Computed values

With GGA-PBEsol, we obtain for the (021) surface of La3Sn4 in Cmcm an E<sub>surf</sub> of 0.8 J/m².
With r2SCAN+rVV10, we obtain for a (10-10) slab of NiAs-type PtBi an E<sub>surf</sub> of 0.9 J/m².
Calculations on a (201) slab of cubic NiP<sub>2</sub> in Pa-3 (NM calculation) with r²SCAN yield an E<sub>surf</sub> of 1.5 J/m².
Calculations on a (10-14) slab of TiNbC<sub>2</sub> in R-3m with r²SCAN yield an E<sub>surf</sub> of 1.6 J/m².